First-principles data

Q: What does r2SCAN on r2SCAN+rVV10 geometries give for a surface Ta atom (bonded to 10 Ta, and to 2 F of the adsorbate; 0.1 Å above the adsorbate-free surface's top heavy atom) beside reacted XeF2 (split into Xe (with no bond to the surface) and 2 × F (on Ta)) on pristine Ta(110) (coverage 0.81 × 10¹⁴ cm⁻²) (remark: other products may be lower)?
A: The ground-state QTAIM charge of Ta is 0.37 e and the atoms-in-molecules (AIM) charge on Ta with the core vacancy present and its charge counted is -0.29 e.